{"compound": "C2H7N3S2", "space_group": "P-1", "system": "at 3 GPa", "method": "PBEsol+D3", "remark": "doubtful: the cell may not be fully relaxed", "m_h* (harmonic average over directions) [m_e]": 3.170}
{"compound": "La3In2Ga", "space_group": "P-3m1", "system": "+0.8% biaxial strain in the (11-20) plane", "method": "MACE-MPA-0 (machine-learned potential)", "V/N [Å^3/atom]": 29.9}
{"compound": "Pd4Ag5", "space_group": "C2/m", "method": "LDA (VWN)", "calculated electronic band gap [eV]": 0.00}
{"compound": "β-tridymite silica", "space_group": "P6₃/mmc, No. 194", "system": "shear strain of +1.2% between the [11̄00] and [0001] directions", "method": "SevenNet-0 (machine-learned potential)", "strain-induced change in total energy [meV per atom]": 0.355, "τ [GPa]": 0.550}